cotunnite HfO2 in Pnma, -1.2% biaxial strain in the (001) plane
functional: r2SCAN
longest Hf bond length in the first coordination shell: 2.543 angstrom
ε_zz (z normal to the (001) plane): 0.998 %

HfGe2 in Cmcm, +1.5% biaxial strain in the (001) plane
functional: r2SCAN
longest Hf bond length in the first coordination shell: 3.181 angstrom
ε_zz (z normal to the (001) plane): -1.016 %

HfZrO4 in Cmmm
functional: r2SCAN
longest Hf bond length in the first coordination shell: 2.088 angstrom

Cu3Au3Ti2ZrHf3 in Cmm2
functional: r2SCAN
longest Hf bond length in the first coordination shell: 3.361 angstrom